At the ωB97M-V//ωB97X-D3(BJ) level, the electron-induced loss of a singly charged fluorine cation from gas-phase SiF(OH)$_2$ leaving neutral Si(OH)$_2$ and 2 free electrons (remark: not checked against measurements) shows a thermochemical onset at 0 K of 21.79 eV.

According to CCSD(T)//ωB97X-D3(BJ), O⁻ formation from gaseous TeO$_2$F by electron-induced ion-pair dissociation, leaving TeOF⁺ (remark: not checked against measurements) has a thermochemical onset at 0 K of 10.37 eV.